Calculated properties

| crystal | symmetry | system | method | calculated electronic gap of the paramagnetic phase from dynamical mean-field theory applied to the frontier bands [eV] | persistent local magnetic moment along one axis in the paramagnetic state (frontier-band DMFT) [Bohr magnetons] | instantaneous local magnetic moment along one axis from DMFT on the frontier bands [Bohr magnetons] |
|---|---|---|---|---|---|---|
| vanadium(II) chloride | Fd-3m | kelvin: 600 | PBEsol+DMFT on the frontier bands at 600 K, paramagnetic | 4.3 | 3 | 2.99 |
| CsTiF4 | P4/mmm | kelvin: 600 | PBEsol+DMFT on the frontier bands at 600 K, paramagnetic | 6.6 | 1 | 1 |
| Pb2TiVO6 | I4mm | bands: r2scan, kelvin: 600 | r2SCAN+DMFT on the frontier bands at 600 K, paramagnetic | 2.6 | 1 | 1 |